| compound | system | theory | remark | result |
|---|---|---|---|---|
| amorphous indium gallium zinc oxide with an atomic ratio of In:Ga:Zn = 1:1:2 | O atom (bonded to 1 Ga and 3 Zn; 2.94 Å from the defect) at an O vacancy holding one H (charge -1; as H on metal; the missing O was bonded to 1 In and 2 Zn; nearest metals Zn at 1.6 Å, Zn at 1.9 Å, In at 2.0 Å, Zn at 3.0 Å and Zn at 3.1 Å) | r²SCAN | such values missed their lab check; a learned potential made the glass; it may ionize in a larger cell; metals trap two of the electrons, and in HSE06 such forms are almost never as stable as charge +1 | NQCC C_Q for ¹⁷O -1.12 MHz; asymmetry parameter of the nuclear quadrupole interaction 0.50 |
| hydroxylated α-cristobalite SiO2(101) with 4.9 single silanols per nm² | reaction Zn-O-H* + HfCl4 → Zn-O-HfCl3* + HCl (next cycle's ligand exchange; following O-H* + ZnMe2 → O-ZnMe* + CH4 and then O-ZnMe* + H2O → O-Zn(OH)* + CH4; the grafted Zn is bonded to one O and one OH of the surface), 1.63 nm² surface cell | rev-vdW-DF2//r2SCAN+rVV10 | not checked against measurements | adsorption energy before reaction, E(adsorbed) − E(separated) -1.68 eV; reaction energy from separated reactants to separated products -0.22 eV; energy of reaction from isolated reactants to adsorbed products, before any product desorbs -0.52 eV; desorption energy of the volatile product 0.30 eV |